According to DFT-PBEsol, Ta3WO8 (P2/m) has a mean distance from the Ta site to its 6 nearest neighbours of 2.043 Å.